First-principles data

## a rearranged form of amorphous InGaZnO4 with OH, after replacing 3.4 OH per nm² by F, 1.16 nm² cell
r2SCAN+rVV10 results
remark: from a provisional projection; one patch of a glass that a learned potential made
avg. ICOHP (Zn–O back bonds, intact), before modification, surface Zn binding 1 added F: -1.65 eV
bond-averaged ICOHP for intact back bonds from surface Zn with 1 added F to neighboring O, after modification: -1.67 eV